r²SCAN gives SrRuZn2Ga in P4/mmm a spectral width of the indefinite-permittivity range of 0.00 eV and an average interband dielectric loss factor ε″ over the 800–2500 nm band of 5.1.

r²SCAN gives LaIn8 in I4/mmm a spectral width of the indefinite-permittivity range of 0.00 eV and an average interband dielectric loss factor ε″ over the 800–2500 nm band of 89.

r²SCAN predicts that Nb2V5Mo4 in P-1 has a spectral width of the indefinite-permittivity range of 0.00 eV and an average interband dielectric loss factor ε″ over the 800–2500 nm band of 49.

r²SCAN predicts that AcCuGa6 in P4/mmm has a spectral width of the indefinite-permittivity range of 0.00 eV and an average interband dielectric loss factor ε″ over the 800–2500 nm band of 49.

r²SCAN gives ScCd2Sn in P4/mmm a spectral width of the indefinite-permittivity range of 0.00 eV and an average interband dielectric loss factor ε″ over the 800–2500 nm band of 31.

r²SCAN gives CrPt5Sb in P4/mmm a spectral width of the indefinite-permittivity range of 0.00 eV and an average interband dielectric loss factor ε″ over the 800–2500 nm band of 40.

r²SCAN predicts that YPdCu in Cmcm has a spectral width of the indefinite-permittivity range of 0.00 eV and an average interband dielectric loss factor ε″ over the 800–2500 nm band of 37.

r²SCAN predicts that IrPtZnGa in Pmmm has a spectral width of the indefinite-permittivity range of 0.00 eV and an average interband dielectric loss factor ε″ over the 800–2500 nm band of 23.

r²SCAN gives Au4Ga2Bi3 in C2/m a spectral width of the indefinite-permittivity range of 0.00 eV and an average interband dielectric loss factor ε″ over the 800–2500 nm band of 67.

r²SCAN predicts that BaPdPtGa2 in I-4m2 has a spectral width of the indefinite-permittivity range of 0.00 eV and an average interband dielectric loss factor ε″ over the 800–2500 nm band of 30.

r²SCAN predicts that Sr2Cu2In in C2/c has a spectral width of the indefinite-permittivity range of 0.00 eV and an average interband dielectric loss factor ε″ over the 800–2500 nm band of 42.

r²SCAN predicts that ErAu3 in Pmmn has a spectral width of the indefinite-permittivity range of 0.00 eV and an average interband dielectric loss factor ε″ over the 800–2500 nm band of 42.

r²SCAN gives IrAgZn2 in P4/mmm a spectral width of the indefinite-permittivity range of 0.00 eV and an average interband dielectric loss factor ε″ over the 800–2500 nm band of 14.

r2SCAN+rVV10 predicts that La8As3SeS4 in R-3m has a spectral width of the indefinite-permittivity range of 0.00 eV and an average interband dielectric loss factor ε″ over the 800–2500 nm band of 3.0.

r2SCAN+rVV10 gives ScTe2 in Cmcm a spectral width of the indefinite-permittivity range of 0.70 eV and an average interband dielectric loss factor ε″ over the 800–2500 nm band of 2.7.

r²SCAN gives Nb4InC2S in P-6m2 a spectral width of the indefinite-permittivity range of 0.00 eV and an average interband dielectric loss factor ε″ over the 800–2500 nm band of 45.

r²SCAN predicts that Cu5Ga in C2/m has a spectral width of the indefinite-permittivity range of 0.00 eV and an average interband dielectric loss factor ε″ over the 800–2500 nm band of 15.

r²SCAN gives Sr3Pt7In2 in R-3m a spectral width of the indefinite-permittivity range of 0.00 eV and an average interband dielectric loss factor ε″ over the 800–2500 nm band of 44.

r²SCAN gives Sc3S2 in R-3m a spectral width of the indefinite-permittivity range of 0.00 eV and an average interband dielectric loss factor ε″ over the 800–2500 nm band of 32.

r²SCAN gives CaCu2In5 in Immm a spectral width of the indefinite-permittivity range of 0.00 eV and an average interband dielectric loss factor ε″ over the 800–2500 nm band of 51.

r²SCAN gives CaIrZnAl in C2/m a spectral width of the indefinite-permittivity range of 0.00 eV and an average interband dielectric loss factor ε″ over the 800–2500 nm band of 35.

r²SCAN gives LaNi3Ga in Imma a spectral width of the indefinite-permittivity range of 0.00 eV and an average interband dielectric loss factor ε″ over the 800–2500 nm band of 48.

r²SCAN gives Ga14AlSn in P4/mmm a spectral width of the indefinite-permittivity range of 0.00 eV and an average interband dielectric loss factor ε″ over the 800–2500 nm band of 63.

r²SCAN predicts that TiAg2 in P6/mmm has a spectral width of the indefinite-permittivity range of 0.00 eV and an average interband dielectric loss factor ε″ over the 800–2500 nm band of 32.